{"compound": "barium magnesium fluoride (BaMgF4)", "space_group": "Cmc2_1, no. 36", "system": "interstitial F, in the growth that favours it most", "method": "r2SCAN with HSE06 band edges", "formation energy ΔEf with the Fermi level at the center of the bandgap [eV]": -0.39}
{"compound": "cadmium pyroborate (Cd2B2O5)", "space_group": "P-1, no. 2", "system": "interstitial Cd, in the growth that favours it most", "method": "r2SCAN with HSE06 band edges", "remark": "further charges may be stable", "formation energy ΔEf with the Fermi level at the center of the bandgap [eV]": 1.07}
{"compound": "3C-SiC", "space_group": "F-43m", "system": "interstitial B, in the growth that favours it most", "method": "r2SCAN with HSE06 band edges", "remark": "further charges may be stable", "formation energy ΔEf with the Fermi level at the center of the bandgap [eV]": 4.50}
{"compound": "gamma-tin nitride", "system": "Nb replacing Sn, site 8a at 0.12 0.12 0.12, in equilibrium with the phases into which the crystal would decompose", "method": "r2SCAN with HSE06 band edges", "remark": "further charges may be stable", "formation energy ΔEf with the Fermi level at the center of the bandgap [eV]": -0.73}